DFT results

- V₃CrSe₈ (vanadium chromium selenide) (R3̄m), two-dimensional (2D) nanosheet, 2L: SCAN+rVV10 electron work function 5.58 eV
- Ca₉In₄N (calcium indium nitride) (P1̄), neutral missing indium atom (v_In), 28-atom supercell: DFT (r2SCAN) avg. 1NN radial relaxation around the defect (+ outward, − inward) 0.045 Å, largest displacement magnitude among host-lattice atoms 0.164 Å
- HfZr4BN4 (Cm): PET-MAD-S 1.6 (machine-learned potential) modulus of rigidity (Hill average) 152.1 GPa, Hill-averaged Young's modulus 370.9 GPa, highest zone-center phonon frequency of the computed cell 622.5 cm⁻¹, mixing energy relative to Hf₅BN₄ and Zr₅BN₄ in the I4/m structure -5.568 meV/atom, Poisson's ratio (Hill) 0.219, polycrystalline longitudinal elastic wave velocity v_l 7.237 km/s
- Pt₂SSe₃, two-dimensional (2D) nanosheet: r²SCAN+rVV10 (remark: doubtful) valence band maximum below the vacuum level 6.22 eV
- L12 AgPt₃, silver-site titanium (Ti_Ag), 1/8 substitution: mBEEF (remark: doubtful: it includes the strain energy of another functional's geometry) ΔE_sub -4.51 eV
- RbAlS₂ (rubidium aluminum sulfide) (Ama2): SevenNet-0+D3(BJ) (machine-learned potential) formation energy per atom -1.35 eV per atom
- (100)-oriented intermetallic NiAgZn₄ surface (C2/m), 17.2 Å thick layer: DFT (r2SCAN) (remark: doubtful) density of states N(E) averaged over approximately E_F ± 0.2 eV 0.297 states/eV per atom
- CsNa₂F₃ (cesium sodium fluoride) (Immm), fluorine-site oxygen (O_F) (6-fold site), 1/15 substitution: DFT (r2SCAN) calculated largest energy gap near the Fermi level 3.024 eV, calculated gap between the highest occupied and lowest unoccupied levels 1.911 eV
- intermetallic BaSc₂Pt₂ (I4/mmm), scandium-site zirconium (Zr_Sc), 1/10 substitution: DFT-PBEsol (remark: doubtful: the average over energy may be far from the value at the Fermi level itself, and can even change the other way) density of states N(E) averaged over approximately E_F ± 0.4 eV 0.821 states/eV per atom
- GaCuPdY₃Mg₃ (P3): DFT (r2SCAN) density of states N(E) averaged over approximately E_F ± 0.4 eV 0.686 states/eV per atom
- EuAu₂Ge₂ (europium gold germanide) (I4/mmm), (100) face, 8.8 Å thick layer: hybrid DFT (HSE06) calculated bandgap energy 0.00 eV
- Ti₆InSb₂ (titanium indium antimonide) (P6̄2m), antimony-site bismuth (Bi_Sb), doped with 16.7% bismuth: TM density of states N(E) averaged over approximately E_F ± 0.4 eV 0.798 states/eV per atom
- LaRuPdSi₂ (lanthanum ruthenium palladium silicide) (I4̄m2): DFT (r2SCAN) lattice parameter along the a axis 4.146 Å, c 10.39 Å
- GeSiO₄ (Cc): DFT-PBEsol (remark: doubtful) hole eff. mass (directional harmonic avg.) 7.115 mₑ
- (100)-oriented RhLaGeO surface (P4/nmm), 6.2 Å thick layer: GAM calculated bandgap energy 0.00 eV
- SnGe₃Se₃Te (Pm): DFT (LDA) calculated largest energy gap near the Fermi level 0.492 eV, calculated gap between the highest occupied and lowest unoccupied levels 0.492 eV
- YLuO3 (R3c), (11-20) surface, 5.7 Å film: HSEsol conduction band minimum below the vacuum level 1.69 eV
- (112̄0)-oriented intermetallic Ni₂In₂Bi surface (P3m1), 4.4 Å thick layer: hybrid DFT (HSE06) (remark: doubtful) density of states N(E) averaged over approximately E_F ± 0.2 eV 0.377 states/eV per atom
- IrCo3Ni2 (P3m1), (11-20) surface, 3.8 Å film: HISS (remark: doubtful: the run may have ended in a false, metastable or unconverged electronic or spin state) magnetic moment 1.54 μ_B/atom
- InGa7Te2Se6 (P1), neutral Se vacancy (site 5 of 6), 32-atom cell: PBEsol+D3(BJ) calculated largest energy gap near the Fermi level 0.351 eV, calculated gap between the highest occupied and lowest unoccupied levels 0.351 eV
- BaCdBiF (barium cadmium bismuth fluoride), (100)-oriented slab, ~9 Å thick, indexed on the ordered crystal's axes, outermost Bi replaced by Sb: hybrid DFT (HSE06) calculated bandgap energy 1.12 eV
- (101̄0)-oriented Zn₆S₅Se surface (P31m), 5.7 Å thick layer: r²SCAN+SOC calculated E_g^dir 3.087 eV
- Ga₃N₂P (P3m1), neutral missing gallium atom (v_Ga) (next to 1 N), 24-atom supercell: DFT (LDA) density of states N(E) averaged over approximately E_F ± 0.4 eV 0.183 states/eV per atom
- (010)-oriented intermetallic NbWMo₄ surface (Cmm2), 6.7 Å thick layer: MACE-MPA-0 (machine-learned potential) surface formation energy 2.79 J/m2